Ga4 La3 Y1 (P4/mmm), Ga_La^{0} (8-fold site), 32-atom supercell by r2SCAN+SOC → density of states N(E) averaged over approximately E_F ± 0.4 eV 0.611 states/eV per atom
Ge2 Ru3 Ta1 (P4/mmm), (110) slab, 8.5 Å thick layer by hybrid DFT (HSE06) → density of states N(E) averaged over approximately E_F ± 0.2 eV 0.296 states/eV per atom
Ni1 S1 Te1 (P3m1), 2D sheet, 1-layer slab by MGGAC → density of states N(E) averaged over approximately E_F ± 0.2 eV 0.397 states/eV per atom
Sn5GeSe12 (C2) by PET-OMat-S+D3(BJ) (machine-learned potential) → Voigt–Reuss–Hill shear modulus 8.07 GPa, E_VRH 20.56 GPa, highest Gamma-point phonon wavenumber of the calculated cell 280.2 cm-1, mixing enthalpy with respect to Fdd2 GeSe2 and Fdd2 SnSe2 4.301 meV/atom, Voigt-Reuss-Hill Poisson ratio ν_VRH 0.273, longitudinal wave velocity of the polycrystalline aggregate 2.398 km/s
B2 Ni3 Pd1 (Fmm2), (110) slab, 5.6 Å thick layer by PET-OMat-S (machine-learned potential) (remark: doubtful: the cells may differ in a second way, such as a distortion that only some of them made, so their differences needn't come from the stated change) → γ_surf 1.9 J m⁻²
In1 Si1 Te3, Al_Si in a sheet, sublattice concentration 1/6 by hybrid DFT (HSE06) → theoretical largest energy gap near the Fermi level 1.471 eV, theoretical highest occupied to lowest unoccupied eigenvalue gap 0.000 eV
BaMg6Ag4 (P-6m2), Ca substituting for Mg (11-fold site), 1 in 18 by DFT (r2SCAN) → lattice parameter a 8.051 Å, lattice constant c 4.548 Å, average bond length at the dopant site (11 nearest neighbors) 3.208 Å, relative change in mean atomic volume 2.004 %
Bi3 In1 S6 (P21/m) by HSEsol → theoretical direct band gap 1.311 eV